Simulation summary

compound  symmetry  case  theory  remark  result
RbAuF₆  R3̄  -  r²SCAN  -  EFG tensor eigenvalue Vzz for Au 0.48 ×10²¹ V/m²; asymmetry parameter η of the Au EFG tensor 0.00
clinoenstatite-type magnesium metagermanate  -  Sb incorporated on the Ge sublattice (Sb_Ge)  r2SCAN with HSE06 band edges  -  charge-state transition level (0/+) referenced to the VBM 3.15 eV; donor ionization energy (0/+) 1.44 eV
orthoenstatite magnesium metasilicate  -  neutral Si vacancy defect (v_Si), 8c site (0.2, 0.03, 0.84), under Si-rich conditions  r²SCAN  -  E_f (unrelaxed) 15.87 eV; change in total magnetic moment 2 μB
TiSi2O6  C2/c  -  GW (G₀W₀@r2SCAN)  -  calculated band-gap energy 6.1 eV
Sr3WO6  R-3  Nb on W's site, site 3b at 0 0 0.5, in the growth that favours it most  r2SCAN with HSE06 band edges  -  defect formation energy E^f for a mid-gap Fermi level 0.11 eV
Cs2Ni2US4  C2/m  -  r²SCAN  -  EFG tensor eigenvalue Vzz for Cs -11.8 ×10²¹ V/m²; asymmetry parameter η of the Cs EFG tensor 0.02; unsigned quadrupole coupling constant (QCC) of Cs 0.975 MHz; highest zero-field quadrupole resonance frequency of the Cs nuclei 0.209 MHz; EFG tensor eigenvalue Vzz for Ni -2.88 ×10²¹ V/m²; asymmetry parameter η of the Ni EFG tensor 0.48
Ca2LaMg2In2  R-3m  -  r²SCAN  -  unsigned quadrupole coupling constant (QCC) of La 3.67 MHz; highest zero-field quadrupole resonance frequency of the La nuclei 0.787 MHz; EFG tensor eigenvalue Vzz for Mg 2.43 ×10²¹ V/m²; asymmetry parameter η of the Mg EFG tensor 0.00; unsigned quadrupole coupling constant (QCC) of Mg 11.7 MHz; highest zero-field quadrupole resonance frequency of the Mg nuclei 3.51 MHz
Sr₂Ir₂InSi  P4mm  -  r²SCAN  -  EFG tensor eigenvalue Vzz for Ir 10.6 ×10²¹ V/m²; asymmetry parameter η of the Ir EFG tensor 0.89; unsigned quadrupole coupling constant (QCC) of Ir 210 MHz; highest zero-field quadrupole resonance frequency of the Ir nuclei 118 MHz
wurtz-stannite Cu₂HgSiSe₄  -  Cr incorporated on the Cu sublattice (Cr_Cu)  HSE06  -  charge-state transition level (0/+) referenced to the VBM 0.73 eV; donor ionization energy (0/+) 0.32 eV
garnet-type calcium scandium germanate  -  temp. 300 K  r²SCAN  -  frequency below which phonons contribute 50% of κL 54 cm-1; frequency below which phonons contribute 90% of κL 171 cm-1
Bi₂MgO₅  Pbca  F incorporated on the O sublattice (F_O), 8c site (0.32, 0.17, 0.27), in equilibrium with the host's decomposition products  r2SCAN with HSE06 band edges  further charges may be stable  defect formation energy E^f for a mid-gap Fermi level 0.27 eV
Sc₂FeZn  P4/mmm  -  r²SCAN  -  mean spins by Hirshfeld partitioning (Fe) 2.24 μB